Calculated properties

Calculations on TiVSi<sub>4</sub> (Amm2) with revTPSS yield an average DOS within approximately ±0.2 eV of the Fermi level of 0.480 states/eV per atom.
Calculations on MnCoPt<sub>3</sub>Ni<sub>3</sub> (P-4m2) (-2.25% equibiaxial strain in (001), other strain components zero) with PBEsol yield an average DOS within approximately ±0.2 eV of the Fermi level of 1.322 states/eV per atom and a largest local spin magnetic moment μ<sub>spin</sub> of 2.850 μ_B.
Calculations on HgCu2 (P-3m1) with PBE yield an average DOS within approximately ±0.2 eV of the Fermi level of 0.303 states/eV per atom.
Calculations on Co2FeSi (Fm-3m) with TPSS (remark: doubtful) yield an average DOS within approximately ±0.2 eV of the Fermi level of 0.595 states/eV per atom and a spin polarization near the Fermi level of -40.97 %.
With LAK, we obtain for Ni<sub>2</sub>H (R-3m) an average DOS within approximately ±0.2 eV of the Fermi level of 1.188 states/eV per atom, a ⟨v<sub>F</sub>⟩ of 2.339 10⁵ m/s, a spin polarization near the Fermi level of -76.49 % and a largest local spin magnetic moment μ<sub>spin</sub> of 0.584 μ_B.
With PBE, we obtain for Zn2Al3 (C2/m) an average DOS within approximately ±0.2 eV of the Fermi level of 0.354 states/eV per atom.
Calculations on fcc Ti with AM05 yield an average DOS within approximately ±0.2 eV of the Fermi level of 1.718 states/eV per atom and a ⟨v<sub>F</sub>⟩ of 3.381 10⁵ m/s.
Calculations on MgAg<sub>2</sub>In (Fm-3m) with LDA (remark: doubtful: the k-mesh, or the interpolation on it, may be too coarse) yield an average DOS within approximately ±0.2 eV of the Fermi level of 0.216 states/eV per atom and a ⟨v<sub>F</sub>⟩ of 13.95 10⁵ m/s.
Calculations on TaIr<sub>3</sub> (Pm-3m) (cell parameters taken from ZrIr<sub>3</sub>) with LDA yield an average DOS within approximately ±0.2 eV of the Fermi level of 0.405 states/eV per atom and a ⟨v<sub>F</sub>⟩ of 5.655 10⁵ m/s.
With LDA, we obtain for Cr<sub>3</sub>GaP (Pm-3m) an average DOS within approximately ±0.2 eV of the Fermi level of 0.844 states/eV per atom, a spin polarization near the Fermi level of -14.51 %, a Hill-averaged shear modulus G<sub>H</sub> of 49.87 GPa, an isotropic Young's modulus in the Voigt–Reuss–Hill (VRH) scheme of 131.1 GPa, a c<sub>11</sub> of 333.8 GPa and a c<sub>12</sub> of 9.07 GPa.
Calculations on TaNbN (P4/nmm) (+2% (110) biaxial strain) with PBEsol yield an average DOS within approximately ±0.2 eV of the Fermi level of 0.613 states/eV per atom, an elastic strain energy of 14.75 meV per atom and an average in-plane stress (tensile positive) of 8.683 GPa.
Calculations on SrCu<sub>2</sub>Ga (R-3m) (+1% uniaxial deformation along [0001]) with PBE yield an average DOS within approximately ±0.2 eV of the Fermi level of 0.477 states/eV per atom and a ⟨v<sub>F</sub>⟩ of 6.351 10⁵ m/s.
With PBE+D4, we obtain for CuSe (P6<sub>3</sub>mc) an average DOS within approximately ±0.2 eV of the Fermi level of 0.806 states/eV per atom and a ⟨v<sub>F</sub>⟩ of 4.455 10⁵ m/s.
Calculations on CrNbN<sub>2</sub> (R-3m) with LDA yield an average DOS within approximately ±0.2 eV of the Fermi level of 0.515 states/eV per atom, a ⟨v<sub>F</sub>⟩ of 4.925 10⁵ m/s, a spin polarization near the Fermi level of 1.31 % and a largest local spin magnetic moment μ<sub>spin</sub> of 1.861 μ_B.
With AM05, we obtain for Bi<sub>2</sub>RuFeO<sub>6</sub> (C2/m) an average DOS within approximately ±0.2 eV of the Fermi level of 0.598 states/eV per atom, a spin polarization near the Fermi level of -33.13 % and a largest local spin magnetic moment μ<sub>spin</sub> of 3.195 μ_B.
Calculations on PdNiSi<sub>2</sub> (P2<sub>1</sub>/m) (+4.5% (001) biaxial strain) with LDA yield an average DOS within approximately ±0.2 eV of the Fermi level of 0.307 states/eV per atom.
With r2SCAN+D4, we obtain for HgGaO<sub>2</sub> (P4mm) an average DOS within approximately ±0.2 eV of the Fermi level of 0.350 states/eV per atom and a ⟨v<sub>F</sub>⟩ of 4.356 10⁵ m/s.
With PBEsol, we obtain for Ca<sub>3</sub>Au<sub>3</sub>SbPAs (P-6) (remark: doubtful) an average DOS within approximately ±0.2 eV of the Fermi level of 0.069 states/eV per atom.
Calculations on AuAg (P-6m2) with LAK (remark: doubtful) yield an average DOS within approximately ±0.2 eV of the Fermi level of 0.276 states/eV per atom.
Calculations on SrSnS<sub>3</sub> (Amm2) (at 3 GPa) with PBE yield an average DOS within approximately ±0.2 eV of the Fermi level of 0.220 states/eV per atom.
Calculations on Mn<sub>5</sub>FeSn<sub>2</sub> (Amm2) (at 15 GPa) with PBE (remark: doubtful) yield an average DOS within approximately ±0.2 eV of the Fermi level of 0.693 states/eV per atom and a spin polarization near the Fermi level of 23.77 %.
With PBEsol, we obtain for La<sub>2</sub>PdCuSb<sub>4</sub> (P-4m2) (+3% (001) biaxial strain) an average DOS within approximately ±0.2 eV of the Fermi level of 0.406 states/eV per atom, an elastic strain energy of 13.88 meV per atom and an average in-plane stress (tensile positive) of 3.147 GPa.
Calculations on Rh (Fm-3m) (at 3 GPa) with LDA yield an average DOS within approximately ±0.2 eV of the Fermi level of 1.203 states/eV per atom and a ⟨v<sub>F</sub>⟩ of 6.490 10⁵ m/s.
Calculations on YNi<sub>4</sub>Al (P-6m2) (+1% (10-10) biaxial strain) with PBE yield an average DOS within approximately ±0.2 eV of the Fermi level of 0.713 states/eV per atom, an elastic strain energy of 2.066 meV per atom and an average in-plane stress (tensile positive) of 2.344 GPa.